DFT results

| Crystal | Space group | System | Theory | Remark | Surface energy [J m-2] |
|---|---|---|---|---|---|
| NbSn | Cmcm | (001) surface, 11.1 Å film | PET-OMat-S (machine-learned potential) | - | 1.72 |
| AlCo₂Zr₂ (100) | #127 | 13.7-Å-thick slab | DFT-PBEsol | - | 2.24 |
| ZrNi5B2 | Immm | (100) surface, 6.7 Å film | DFT (LDA) | doubtful: it includes the strain energy of another functional's geometry | 3.08 |
| Mo₂V (001) | #12 | 13.1-Å-thick slab | r²SCAN+rVV10 | - | 3.32 |